[r²SCAN] barium silicide (BaSi₂) (#194), on the lattice of SrSi2: 300 K lattice-scattering resistivity in the basal plane = 23.03 micro-ohm cm, phonon-limited resistivity along the c axis at 300 K = 33.71 micro-ohm cm, electron-phonon coupling strength λ = 0.371, mean free path of electrons at 300 K = 8.971 nm
[GGA-PBEsol] palladium nickel germanide (PdNiGe) (#129), +0.5% uniaxial strain along [001]: 300 K lattice-scattering resistivity in the basal plane = 11.88 micro-ohm cm, phonon-limited resistivity along the c axis at 300 K = 12.61 micro-ohm cm, electron-phonon coupling strength λ = 0.121, mean free path of electrons at 300 K = 25.40 nm